Calculations on ordered Mg0.25Hg0.25Zn0.5Te0.75Se0.25 (P1) with PET-MAD-S 1.6+D3(BJ) (machine-learned potential) yield an isotropic shear modulus μ (Hill approximation) of 18.80 GPa, a Young's modulus (Voigt–Reuss–Hill average) of 49.73 GPa, a maximum zone-centre phonon frequency ω_max of the modelled cell of 282.0 cm⁻¹, a ΔE_mix vs. I-4 MgHgZn2Te4 and I-4 MgHgZn2Se4 of 7.661 meV/atom, a Voigt-Reuss-Hill Poisson ratio ν_VRH of 0.322 and a v_L (polycrystal) of 3.512 km s⁻¹.
With GGA-PBEsol, we obtain for ordered Mg0.25Cd0.5Zn0.25O (Cmmm) an isotropic shear modulus μ (Hill approximation) of 48.58 GPa, a Young's modulus (Voigt–Reuss–Hill average) of 130.0 GPa, a Voigt-Reuss-Hill Poisson ratio ν_VRH of 0.338, a v_L (polycrystal) of 5.452 km s⁻¹, a polycrystalline shear wave velocity of 2.696 km s⁻¹ and a θ_D^el of 396.3 K.
Calculations on Nb4NiInC2 (P-6m2) with MACE-MPA-0 (machine-learned potential) yield an isotropic shear modulus μ (Hill approximation) of 57.64 GPa, a Young's modulus (Voigt–Reuss–Hill average) of 154.9 GPa, an elastic constant C11 of 251.9 GPa, an elastic constant C12 of 115.7 GPa, an elastic constant C13 of 126.5 GPa and an elastic constant C33 of 243.5 GPa.
With GGA-PBEsol, we obtain for ordered SnGe0.5Si1.5N4 (Cc) an isotropic shear modulus μ (Hill approximation) of 81.45 GPa, a Young's modulus (Voigt–Reuss–Hill average) of 210.8 GPa, a maximum zone-centre phonon frequency ω_max of the modelled cell of 977.9 cm⁻¹, a ΔE_mix vs. Cc Ge3Si3N8 and Cc Sn3Si3N8 of -22.60 meV/atom, a Voigt-Reuss-Hill Poisson ratio ν_VRH of 0.294 and a Vickers hardness (empirical model) of 12.30 GPa.
Calculations on Nb5VNi2 (P-4m2) with SevenNet-0 (machine-learned potential) yield an isotropic shear modulus μ (Hill approximation) of 40.16 GPa, a Young's modulus (Voigt–Reuss–Hill average) of 112.2 GPa, a maximum zone-centre phonon frequency ω_max of the modelled cell of 193.1 cm⁻¹, a ΔE_mix vs. Pm-3n V3Ni and Pm-3n Nb3Ni of 28.59 meV/atom, a Voigt-Reuss-Hill Poisson ratio ν_VRH of 0.397 and a v_L (polycrystal) of 5.339 km s⁻¹.
With PET-MAD-S 1.6 (machine-learned potential), we obtain for Zn2SnSe4 (P-42m) an isotropic shear modulus μ (Hill approximation) of 24.58 GPa, a Young's modulus (Voigt–Reuss–Hill average) of 61.69 GPa, an elastic constant C11 of 61.31 GPa, an elastic constant C12 of 27.48 GPa, an elastic constant C13 of 34.27 GPa and an elastic constant C33 of 63.96 GPa.
With PET-OMat-S (machine-learned potential), we obtain for Ge2BiSbTe6 (Cm) an isotropic shear modulus μ (Hill approximation) of 16.44 GPa, a Young's modulus (Voigt–Reuss–Hill average) of 41.63 GPa, a maximum zone-centre phonon frequency ω_max of the modelled cell of 144.9 cm⁻¹, a ΔE_mix vs. C2/m GeBiTe3 and C2/m GeSbTe3 of 1.121 meV/atom, a Voigt-Reuss-Hill Poisson ratio ν_VRH of 0.266 and a v_L (polycrystal) of 2.825 km s⁻¹.
With PET-OMAD-S (machine-learned potential), we obtain for HfZr3Se4H8 (R3m) an isotropic shear modulus μ (Hill approximation) of 91.67 GPa, a Young's modulus (Voigt–Reuss–Hill average) of 222.6 GPa, an elastic constant C11 of 268.6 GPa, an elastic constant C12 of 67.25 GPa, an elastic constant C13 of 55.98 GPa and an elastic constant C33 of 272.7 GPa.
With Stillinger-Weber (force field), we obtain for ordered Cd0.25Zn0.75Se0.25S0.5Te0.25 (Imm2) an isotropic shear modulus μ (Hill approximation) of 33.68 GPa, a Young's modulus (Voigt–Reuss–Hill average) of 87.98 GPa, a maximum zone-centre phonon frequency ω_max of the modelled cell of 425.1 cm⁻¹, a ΔE_mix vs. Imm2 CdZn3Se3Te and Imm2 CdZn3S3Te of -1.326 meV/atom, a Voigt-Reuss-Hill Poisson ratio ν_VRH of 0.306 and a v_L (polycrystal) of 4.902 km s⁻¹.
Calculations on TiVO4 (Pca21) with GGA-PBEsol yield an isotropic shear modulus μ (Hill approximation) of 86.24 GPa, a Young's modulus (Voigt–Reuss–Hill average) of 227.4 GPa, a maximum atom-resolved spin moment of 0.791 μ_B and a Voigt-Reuss-Hill Poisson ratio ν_VRH of 0.319.
Calculations on Y2Pd5SiGe (P4mm) with MACE-MPA-0 (machine-learned potential) yield an isotropic shear modulus μ (Hill approximation) of 42.34 GPa, a Young's modulus (Voigt–Reuss–Hill average) of 113.5 GPa, a maximum zone-centre phonon frequency ω_max of the modelled cell of 324.7 cm⁻¹, a ΔE_mix vs. P4/mmm Y2Pd5Si2 and P4/mmm Y2Pd5Ge2 of 0.578 meV/atom, a Voigt-Reuss-Hill Poisson ratio ν_VRH of 0.341 and a v_L (polycrystal) of 4.560 km s⁻¹.
Calculations on RbCdInIBr5 (P1) with MACE-MPA-0+D3(BJ) (machine-learned potential) yield an isotropic shear modulus μ (Hill approximation) of 4.57 GPa, a Young's modulus (Voigt–Reuss–Hill average) of 12.20 GPa, a maximum zone-centre phonon frequency ω_max of the modelled cell of 181.1 cm⁻¹, a Voigt-Reuss-Hill Poisson ratio ν_VRH of 0.335, a v_L (polycrystal) of 2.095 km s⁻¹ and a polycrystalline shear wave velocity of 1.043 km s⁻¹.
Calculations on Ta3Cr2Mn (Cmmm) with PET-OMat-S (machine-learned potential) yield an isotropic shear modulus μ (Hill approximation) of 82.88 GPa, a Young's modulus (Voigt–Reuss–Hill average) of 221.0 GPa, a maximum zone-centre phonon frequency ω_max of the modelled cell of 267.3 cm⁻¹, a ΔE_mix vs. Cmmm Cr5Mn and Cmmm Ta5Mn of -112.3 meV/atom, a Voigt-Reuss-Hill Poisson ratio ν_VRH of 0.333 and a v_L (polycrystal) of 5.005 km s⁻¹.
Calculations on Zr5AgSn3 (P6_3/mcm) with PET-MAD-S 1.6 (machine-learned potential) yield an isotropic shear modulus μ (Hill approximation) of 55.63 GPa, a Young's modulus (Voigt–Reuss–Hill average) of 140.6 GPa, an elastic constant C11 of 193.0 GPa, an elastic constant C12 of 71.91 GPa, an elastic constant C13 of 48.79 GPa and an elastic constant C33 of 171.1 GPa.
Calculations on ScBi3S6 (R-3) with MACE-MPA-0 (machine-learned potential) yield an isotropic shear modulus μ (Hill approximation) of 13.64 GPa, a Young's modulus (Voigt–Reuss–Hill average) of 37.43 GPa, an elastic constant C11 of 69.78 GPa, an elastic constant C12 of 35.67 GPa, an elastic constant C13 of 44.24 GPa and an elastic constant C33 of 53.86 GPa.
Calculations on Li2Si3GeAs6 (P1) with r²SCAN yield an isotropic shear modulus μ (Hill approximation) of 30.07 GPa, a Young's modulus (Voigt–Reuss–Hill average) of 76.31 GPa, a ΔE_mix vs. Imm2 LiGe2As3 and Imm2 LiSi2As3 of -0.056 meV/atom, a Voigt-Reuss-Hill Poisson ratio ν_VRH of 0.269, a v_L (polycrystal) of 4.923 km s⁻¹ and a polycrystalline shear wave velocity of 2.768 km s⁻¹.
Calculations on Pt3Al2 (P6_3/mmc) with PET-OMat-S (machine-learned potential) yield an isotropic shear modulus μ (Hill approximation) of 68.20 GPa, a Young's modulus (Voigt–Reuss–Hill average) of 178.1 GPa, an elastic constant C11 of 320.4 GPa, an elastic constant C12 of 117.4 GPa, an elastic constant C13 of 81.15 GPa and an elastic constant C33 of 211.9 GPa.
Calculations on ordered Hg0.2Zn0.7Cd0.1S0.4Se0.6 (Cm) with Stillinger-Weber (force field) yield an isotropic shear modulus μ (Hill approximation) of 29.52 GPa, a Young's modulus (Voigt–Reuss–Hill average) of 78.15 GPa, a maximum zone-centre phonon frequency ω_max of the modelled cell of 447.2 cm⁻¹, a ΔE_mix vs. R3m HgZn4S2Se3 and R3m HgCd4S2Se3 of 1.981 meV/atom, a Voigt-Reuss-Hill Poisson ratio ν_VRH of 0.324 and a v_L (polycrystal) of 4.467 km s⁻¹.
With MEAM (force field), we obtain for Pt7Cu4 (P-1) an isotropic shear modulus μ (Hill approximation) of 50.28 GPa, a Young's modulus (Voigt–Reuss–Hill average) of 139.9 GPa, a Voigt-Reuss-Hill Poisson ratio ν_VRH of 0.392, a v_L (polycrystal) of 4.029 km s⁻¹, a polycrystalline shear wave velocity of 1.702 km s⁻¹ and a θ_D^el of 237.2 K.
Calculations on CuIn2AsS2 (I-4m2) with MACE-MPA-0+D3(BJ) (machine-learned potential) yield an isotropic shear modulus μ (Hill approximation) of 21.22 GPa, a Young's modulus (Voigt–Reuss–Hill average) of 57.48 GPa, an elastic constant C11 of 101.9 GPa, an elastic constant C12 of 41.95 GPa, an elastic constant C13 of 56.72 GPa and an elastic constant C33 of 77.66 GPa.
Calculations on PtTeSe4 (P-1) with rVV10 yield an isotropic shear modulus μ (Hill approximation) of 14.09 GPa, a Young's modulus (Voigt–Reuss–Hill average) of 37.56 GPa and a Voigt-Reuss-Hill Poisson ratio ν_VRH of 0.333.
With EAM (force field), we obtain for CoCuAgAl2 (Cmcm) an isotropic shear modulus μ (Hill approximation) of 38.33 GPa, a Young's modulus (Voigt–Reuss–Hill average) of 103.7 GPa, a maximum zone-centre phonon frequency ω_max of the modelled cell of 293.6 cm⁻¹, a ΔE_mix vs. I4/mmm CoCu2Al2 and I4/mmm CoAg2Al2 of 11.56 meV/atom, a Voigt-Reuss-Hill Poisson ratio ν_VRH of 0.352 and a v_L (polycrystal) of 5.130 km s⁻¹.
Calculations on Mg5PdCu4 (P4/mmm) with PET-OMat-S (machine-learned potential) yield an isotropic shear modulus μ (Hill approximation) of 32.46 GPa, a Young's modulus (Voigt–Reuss–Hill average) of 84.54 GPa, an elastic constant C11 of 88.51 GPa, an elastic constant C12 of 63.04 GPa, an elastic constant C13 of 61.81 GPa and an elastic constant C33 of 90.91 GPa.
With LC-ωPBE, we obtain for ordered In0.5Al0.5P0.5Sb0.5 (P222_1) an isotropic shear modulus μ (Hill approximation) of 39.78 GPa, a Young's modulus (Voigt–Reuss–Hill average) of 101.8 GPa, a Voigt-Reuss-Hill Poisson ratio ν_VRH of 0.279 and a Vickers hardness (empirical model) of 6.007 GPa.
Calculations on Au8AgZn6 (R-3) with PET-OMat-S (machine-learned potential) yield an isotropic shear modulus μ (Hill approximation) of 19.54 GPa, a Young's modulus (Voigt–Reuss–Hill average) of 54.60 GPa, an elastic constant C11 of 111.5 GPa, an elastic constant C12 of 66.45 GPa, an elastic constant C13 of 75.17 GPa and an elastic constant C33 of 152.5 GPa.
Calculations on Lu2S2Te (Immm) with r²SCAN yield an isotropic shear modulus μ (Hill approximation) of 27.73 GPa, a Young's modulus (Voigt–Reuss–Hill average) of 71.00 GPa, a Voigt-Reuss-Hill Poisson ratio ν_VRH of 0.280, a v_L (polycrystal) of 3.778 km s⁻¹, a polycrystalline shear wave velocity of 2.087 km s⁻¹ and a θ_D^el of 227.3 K.
Calculations on Zr6RuTeSe (P-6) with PET-OMat-S (machine-learned potential) yield an isotropic shear modulus μ (Hill approximation) of 43.60 GPa, a Young's modulus (Voigt–Reuss–Hill average) of 115.4 GPa, a maximum zone-centre phonon frequency ω_max of the modelled cell of 214.6 cm⁻¹, a ΔE_mix vs. P-62m Zr6RuTe2 and P-62m Zr6RuSe2 of -0.050 meV/atom, a Voigt-Reuss-Hill Poisson ratio ν_VRH of 0.323 and a v_L (polycrystal) of 4.703 km s⁻¹.
With SevenNet-0 (machine-learned potential), we obtain for YScSe2O6F2 (Pm) an isotropic shear modulus μ (Hill approximation) of 22.77 GPa, a Young's modulus (Voigt–Reuss–Hill average) of 60.98 GPa, a maximum zone-centre phonon frequency ω_max of the modelled cell of 820.5 cm⁻¹, a ΔE_mix vs. P21/m YSeO3F and P21/m ScSeO3F of 17.18 meV/atom, a Voigt-Reuss-Hill Poisson ratio ν_VRH of 0.339 and a v_L (polycrystal) of 5.034 km s⁻¹.
With PET-OMAD-S+D3(BJ) (machine-learned potential), we obtain for RbCdInCl6 (P312) an isotropic shear modulus μ (Hill approximation) of 6.63 GPa, a Young's modulus (Voigt–Reuss–Hill average) of 17.77 GPa, an elastic constant C11 of 40.92 GPa, an elastic constant C12 of 22.92 GPa, an elastic constant C13 of 15.18 GPa and an elastic constant C33 of 14.37 GPa.
With GAM, we obtain for ZnIn2SnN4 (Pmm2) an isotropic shear modulus μ (Hill approximation) of 58.63 GPa, a Young's modulus (Voigt–Reuss–Hill average) of 149.1 GPa, a maximum zone-centre phonon frequency ω_max of the modelled cell of 593.7 cm⁻¹, a Voigt-Reuss-Hill Poisson ratio ν_VRH of 0.271, a v_L (polycrystal) of 5.458 km s⁻¹ and a polycrystalline shear wave velocity of 3.059 km s⁻¹.
With MACE-MPA-0 (machine-learned potential), we obtain for Ba2NiPtGe6 (Amm2) an isotropic shear modulus μ (Hill approximation) of 36.40 GPa, a Young's modulus (Voigt–Reuss–Hill average) of 92.94 GPa, a maximum zone-centre phonon frequency ω_max of the modelled cell of 200.8 cm⁻¹, a ΔE_mix vs. I4mm BaNiGe3 and I4mm BaPtGe3 of -4.608 meV/atom, a Voigt-Reuss-Hill Poisson ratio ν_VRH of 0.277 and a v_L (polycrystal) of 3.984 km s⁻¹.
Calculations on YZn3N3 (P6_3/mmc) with GGA-PBEsol yield an isotropic shear modulus μ (Hill approximation) of 87.64 GPa, a Young's modulus (Voigt–Reuss–Hill average) of 221.6 GPa, an elastic constant C11 of 297.6 GPa and an elastic constant C12 of 113.0 GPa.